RbLi2YCl6 [R-3], (11-20)-oriented surface, slab thickness = 6.5 Å
functional: rev-vdW-DF2
ionisation energy: 7.14 eV